Calculated properties

We ran RPBE on CuAl2 in I4/mcm, no. 140 (C16 structure, in tension along [100], other stresses relaxed) and found that its true tensile stress (at 11.2% tensile strain) is 10.2 GPa, its true tensile stress (at 11.9% tensile strain) is 10.1 GPa and its true tensile stress (at 12.5% tensile strain) is 9.48 GPa.
We ran DFT (r2SCAN) on an oxygen vacancy (V_O) in the vicinity of the β-Ga2O3(-201)/amorphous SiO2 interface (1.2 Å into the β-Ga2O3 from interface 2, total charge +1, reaction: H in the O vacancy → the vacancy + H on a nearby anion) (remark: one path at one site in one model; may include a change elsewhere in the stack; only H's modes are counted; not checked against measurements) and found that its zero-point correction to the forward barrier (with hydrogen) is -0.078 eV, its zero-point correction to the forward barrier (with deuterium) is -0.055 eV, its zero-point correction to the reverse barrier (with hydrogen) is -0.140 eV, its zero-point correction to the reverse barrier (with deuterium) is -0.099 eV, its zero-point correction to the reaction energy (with hydrogen) is 0.062 eV and its zero-point correction to the reaction energy (with deuterium) is 0.044 eV.
We ran HSE06 (relaxed in HSE06) on the O-site F dopant in low-density a-InGaZnO4 (5.24 g/cc) (at an O site originally bonded to Ga at 1.84 Å, Ga at 1.84 Å, Zn at 2.04 Å) (remark: a learned potential made the glass; not checked against measurements; one site in one model) and found that its Fermi level, counted upwards from the conduction band minimum, at which the ion takes two electrons and parts into a neutral O vacancy and a distant ion (charge +1) is 0.17 eV.
When substitutional In neighboring substitutional N (InGe–NGe) in Ge (at the measured lattice, charge -1, spin 1/2, about C3v symmetry, nucleus: Ge with 4 Ge at 2.45 to 2.46 Å, 8.27 Å from the atom with the most spin, mean of 6 alike) is calculated with hybrid DFT (HSE06) (remark: the cell is far too small for this state; sensitive to the k-mesh; the isotropic part lacks core polarization), the isotropic ⁷³Ge hyperfine coupling a is -13.8 MHz and the axial ⁷³Ge hyperfine coupling b (A∥ = a + 2b) is -0.27 MHz.
We ran optB86b-vdW on r2SCAN geometries on vacancy-mediated Pt diffusion in RuSi in Pm-3m, no. 221 (on Si's site, paired with a vacancy of Si) (remark: the same calculation in r2SCAN missed its lab check; an upper bound) and found that its activation energy of diffusion at a fixed vacancy concentration is 2.41 eV.
When the reaction SiH3N(CH3)2* → N(CH3)2* + SiH3* on Co/Si-terminated CoSi(100) precovered with 3.4 N(CH3)2 per nm² (1.17 nm² cell) is calculated with harmonic transition-state theory on r2SCAN+rVV10//rev-vdW-DF2 (remark: the same calculation in rev-vdW-DF2 missed its lab check on clean surfaces' barriers; the layer rearranges into a higher form than its reference, and a lower one may exist; it may split as it lands; the barrier may be too high, as the path starts above the reactants' lowest state; the slab's lower magnetic state isn't used; may be too fast, as any rise to the separated fragments isn't counted), the log10 of the forward rate constant in s⁻¹ (200 °C) is -3.0, the log10 of the forward rate constant in s⁻¹ (300 °C) is -0.3 and the log10 of the forward rate constant in s⁻¹ (400 °C) is 1.7.
When an individual Ta adatom on W(110) at +3% (tensile) in-plane biaxial strain is calculated with DFT (PBEsol) (remark: not checked against measurements), the hopping diffusion barrier in the easiest direction is 0.815 eV.
We ran PBEsol at r2SCAN's lattice on H in an interstitial position (H_i) in θ-Al2O3 in C2/m, no. 12 (charge +1, Cs symmetry, local vibrational mode: the 2nd highest of 2, a bend or wag of H across its bond to O) and found that its harmonic wavenumber is 1050 cm-1.
When the band of the antisymmetric N-H stretch of NH2 bonded to Si (4 modes per cell) at the reacting site before the step N-H* + HfCl4 → N-HfCl3* + HCl on Si(100)-(2×1), with one NH2 and one H on each dimer, and every NH2 on the same side of the row (1.2 nm² cell) is calculated with r2SCAN+rVV10 (remark: not checked against measurements), the infrared intensity (per cell, field normal to the surface) is 3.9 km/mol.
When layered hexagonal (held flat) AlN with O on 6.25% of the anion sites and compensating vacancies on 2.08% of the cation sites (clamped to the wurtzite phase's (0001) plane at -1% biaxial strain, Al47N45O3 cell) is calculated with HSE06 on r2SCAN+rVV10 geometries (remark: not checked against measurements), the energy relative to the wurtzite film is 479.5 meV per formula unit.
When the band of the O-H stretch of hydrogen-bonded OH bonded to Si (one mode per cell) at the reacting site after the step O-SiMe3* + ZrCl4 → O-ZrCl3* + SiMe3Cl (earlier: SiMe3(NMe2) binds at O-H and loses NMe2 as HNMe2) on α-cristobalite SiO2(101) with 4.9 single silanols per nm² (1.6 nm² cell) is calculated with r2SCAN+rVV10 (remark: the product may have lower forms), the mean length of the stretching bonds is 0.970 Å, the Cartesian force constant between the bond's two atoms (along the bond) is 45.0 eV/Å² and the hydrogen-bond length from H to Cl is 2.25 Å.
When an ordered monolayer of the thiol C4H10S (R-SH → RS* + ½ H2, R = butyl) on bare Nb(110) (4.34 molecules per nm², 1 per cell) is calculated with optB88-vdW on rev-vdW-DF2 geometries (remark: not checked against measurements; noisy by about 0.05 eV), the work function of the uncoated surface is 4.71 eV.
When a Ta atom (bonded to 5 F, and to Co and Si of the surface) of intact adsorbed TaF5 on Si-terminated bare CoSi2(111) surface (outermost trilayer Si-Co-Si) (coverage 0.91 per nm²) is calculated with r2SCAN ΔSCF on r2SCAN+rVV10 geometries (remark: not checked against measurements; partly dissociated, with a bond stretched by over 18%; less sure for a transition metal in a compound), the core-level Ta 4f7/2 binding-energy shift (relative to Ta bonded to 5 F in gaseous TaF5, after adding the adsorbate-free surface's work function) is -5.09 eV, the initial-state part of the Ta 4f7/2 shift (relative to Ta bonded to 5 F in gaseous TaF5, after adding the adsorbate-free surface's work function) is -0.89 eV and the final-state (screening) part of the Ta 4f7/2 shift (relative to Ta bonded to 5 F in gaseous TaF5, after adding the adsorbate-free surface's work function) is -4.20 eV.
When a Ga atom (bonded to 5 O; 3.48 Å from the defect) at an O vacancy holding two H (charge 0; as two H on metals; the missing O was bonded to 2 In and 2 Zn; nearest metals In at 2.1 Å, Zn at 2.3 Å, In at 2.4 Å, Zn at 2.6 Å and Zn at 3.7 Å) in amorphous InGaZnO_x (In/Ga/Zn molar ratio 5/1/3) is calculated with DFT (r2SCAN) (remark: not checked against measurements; a learned potential made the glass; with the core hole its sign may differ), the initial-state Ga 1s binding-energy shift (relative to its element's mean in the defect-free film) is -0.16 eV and the initial-state Ga 1s binding-energy shift (relative to the same atom without the defect) is 0.10 eV.
We ran DFT (r2SCAN) on substitutional Si on the Ga site neighboring substitutional Te on the P site (SiGa–TeP) in GaP (charge 0, C3v symmetry, local vibrational mode: the 3rd highest of 3, mostly of atoms other than the defect's Si, in a phonon gap) (remark: its lab check passed, but had no case like this) and found that its harmonic wavenumber is 310 cm-1, its harmonic wavenumber (64-site cell, one k-point) is 305 cm-1 and its harmonic wavenumber (³⁰Si in place of ²⁸Si at the defect's Si) is 309 cm-1.
We ran DFT (r2SCAN) on an O atom (bonded to 2 In and 2 Ga; to 1 In and 2 Ga without the defect; 3.84 Å from the defect) at an O vacancy (charge 0; the missing O was bonded to 2 In and 1 Zn; nearest metals In at 1.8 Å, Zn at 2.0 Å, In at 2.1 Å, In at 3.5 Å and Ga at 3.5 Å) in amorphous InGaZnO_x (In/Ga/Zn molar ratio 4/2/3) (remark: such values missed their lab check; a learned potential made the glass) and found that its quadrupole coupling C_Q of ¹⁷O is 3.12 MHz and its field-gradient asymmetry η is 0.84.